Simulation summary

aqueous Si–H oxidation of SiH(OH)2-H with peracetic acid as the oxidant, explicit solvation by 3 extra waters, 1 molar etchant, oxidation in more than one elementary step by DLPNO-CCSD(T)/CBS//B3LYP-D4 plus ωB97M-V/SMD solvation (remark: this method missed its lab check; in ωB97M-V/SMD it lies below a neighboring minimum, so is no barrier from that side) => G_rel of the 2nd TS (2 H transfers, T = 25 °C, zero at isolated reactants) 70.6 kJ mol⁻¹
Si-N bond breaking by H2O (H3PO4-assisted, aqueous, Si3N4 cluster model Si(NHSiH3)2F-NHSiH3), associative pathway, 3 additional explicit waters, etchant concentration 1 mol/L by LC-ωPBE-D3(BJ)/SMD//B3LYP-D4 (remark: this method missed its lab check) => ΔG of TS2 vs. separated reactants (H transfer, 25 °C) 29.5 kJ mol⁻¹, ΔG(IM2) relative to isolated reactants (adduct, T = 25 °C) 1.7 kJ mol⁻¹, G(TS3, H transfer) − G(isolated reactants) at 25 °C 28.8 kJ mol⁻¹
the aqueous oxidation of the Si-H bond of Si(SiH3)3-H (a cluster model of silicon) by HO2⁻, no further explicit waters, etchant at 1 mol/L, multistep oxidation by ωB97M-V/SMD//B3LYP-D4 (remark: this method missed its lab check; probably too high, as this functional overestimates saddles with a long O-O bond; with so few waters the separated reactants lie too high, so the etchant seems too reactive) => ΔG(TS2) vs. separated reactants (H–O forming, Si–H and O–O breaking, 25 °C) 67.5 kJ mol⁻¹
aqueous-phase rupture of the Ta–O linkage in TaO(OH)2-OTaO(OH)2, a cluster mimicking Ta2O5, by a pair of HF molecules, route starting with metal binding of the new group, in 1 M pre-associated etchant with 3 extra explicit solvent waters by PBE0-D3(BJ)/SMD//B3LYP-D4 (remark: this method missed its lab check; includes the metal's uptake of water; the metal may hold too few waters; forms with a further bridge, which can be much lower, were left out) => G(TS2) − G(separated reactants) for the Ta–F bond-forming and H-transfer step at 25 °C -80.8 kJ mol⁻¹, Gibbs free energy change at 25 °C from the separated reactants to the second intermediate, with the bond intact and a new non-water ligand on the metal center -141.0 kJ mol⁻¹
aqueous Si-O scission with OH⁻ as the etching species (SiF3-OSi(OH)3 cluster for SiO2), associative pathway, 2 additional explicit waters, etchant concentration 1 mol/L by PBE0-D3(BJ)/SMD//B3LYP-D4 (remark: this method missed its lab check; in ωB97M-V/SMD it lies below a neighboring minimum, so is no barrier from that side) => ΔG of TS2 vs. separated reactants (Si–O formation, 25 °C) -53.0 kJ mol⁻¹